GaTi3 in Pmmn, No. 59 by PET-OMAD-S (machine-learned potential) → formation energy from the elements -0.34 eV atom⁻¹
GaAl5Co2Ti4 in I4/mmm, No. 139 by DFT (PBEsol) → formation energy from the elements -0.50 eV atom⁻¹
InAg4La in F-43m, No. 216 by DFT (PBEsol) → formation energy from the elements -0.29 eV atom⁻¹
TiSTe in P-6m2, No. 187 by r2SCAN+D3(BJ) → formation energy from the elements -1.00 eV atom⁻¹
AlZn2LiS4 in I-42m, No. 121 by TM (remark: doubtful: it includes the strain energy of another functional's geometry) → formation energy from the elements -1.05 eV atom⁻¹
Zn2HgCd5S8 in P3m1, No. 156 by DFT (PBEsol) → formation energy from the elements -0.61 eV atom⁻¹
AlYSbAsO8 in I-4m2, No. 119 by DFT (PBEsol) → formation energy from the elements -2.01 eV atom⁻¹
Zn6Se2TeS3 in P1, No. 1 by PET-MAD-S 1.6 (machine-learned potential) → formation energy from the elements -0.87 eV atom⁻¹
Cu2Si in Fm-3m, No. 225 by DFT (LDA) → formation energy from the elements 0.04 eV atom⁻¹
Pt3Nb in P4/mmm, No. 123 by PET-MAD-S 1.6 (machine-learned potential) → formation energy from the elements -0.44 eV atom⁻¹
SnGeP2 in I-42d, No. 122 by WC (remark: doubtful: it includes the strain energy of another functional's geometry) → formation energy from the elements 0.13 eV atom⁻¹
HgAlInSe4 in I-4 by PET-OMAD-S (machine-learned potential) → formation energy from the elements -0.55 eV atom⁻¹
GeSi9 in R3m by hybrid DFT (HSE06) → formation energy from the elements 0.01 eV atom⁻¹
NaKO in P4/nmm, No. 129 by DFT (PBEsol) → formation energy from the elements -1.15 eV atom⁻¹
AlCuPt2 in Pmmm, No. 47 by TM → formation energy from the elements -0.67 eV atom⁻¹
In6AsSb5 in P3m1, No. 156 by hybrid DFT (HSE06) (remark: doubtful: it includes the strain energy of another functional's geometry) → formation energy from the elements -0.24 eV atom⁻¹
BiAg3Te4 in I-42m, No. 121 by TM → formation energy from the elements 0.11 eV atom⁻¹
NaH2N in Pmmn by DFT (r2SCAN) → formation energy from the elements -0.40 eV atom⁻¹ [experiment: NaH2N (rhombic, Fddd): formation enthalpy = -124 kJ/mol (298 K)]
Zn2Mg2La in I4/mmm, No. 139 by MS2 (remark: doubtful: it includes the strain energy of another functional's geometry) → formation energy from the elements -0.21 eV atom⁻¹
Sr3AlO4F in I4/mcm by SevenNet-0+D3(BJ) (machine-learned potential) → formation energy from the elements -3.21 eV atom⁻¹
Pt8AgAu in P2/m by DFT (r2SCAN) → formation energy from the elements 0.00 eV atom⁻¹
tricopper germanide (Cu3Ge) in Pm-3m, No. 221 by WC → formation energy from the elements -0.01 eV atom⁻¹
Tl2K2Se3S in Fmm2, No. 42 by DFT (LDA) → formation energy from the elements -0.69 eV atom⁻¹
Mo3ZrB4 in Pmm2, No. 25 by LAK (remark: doubtful: it includes the strain energy of another functional's geometry) → formation energy from the elements -0.56 eV atom⁻¹